Computed values

compound & symmetry & method & remark & ΔE_f [eV atom⁻¹] \\
\hline
Au2HgSiS3Se & Cm & HSE06 & doubtful: it relaxed to a cell whose proportions differ from the given one's by over 8% & -0.26 \\
W3CrB4 & Imm2 & MACE-MPA-0 (machine-learned potential) & - & -0.42 \\